Computed values

[r2SCAN on HSE06 geometries] zinc blende gallium arsenide, pair made of a boron dopant on a gallium site and a gallium vacancy (B_{Ga}–V_{Ga}), charge 0, spin 3/2, about Cs symmetry, nucleus: As with 3 Ga at 2.45 to 2.46 Å, 4.33 Å from the atom with the most spin (remark: the ground state is unsure; the isotropic part lacks core polarization; in a test radical the isotropic part was over 25% off the all-electron value): isotropic part of the ⁷⁵As hyperfine interaction = 106 MHz, ⁷⁵As anisotropic HFCC (A∥ − A_iso)/2 = 57.8 MHz